Simulation summary

triclinic Ca4Sc7HfZr4AsS23 (P1)
functional: r²SCAN+rVV10
formation enthalpy: -2.1 eV/atom

tetragonal La2Zr3RuSn2 (P4/mmm)
functional: r2SCAN meta-GGA
formation enthalpy: -0.7 eV/atom

tetragonal La2ZnO2Te2 (P42/nmc)
functional: r²SCANh
formation enthalpy: -2.5 eV/atom

triclinic Li4Ca3Si2N6 (P-1)
functional: r2SCAN meta-GGA
formation enthalpy: -1.1 eV/atom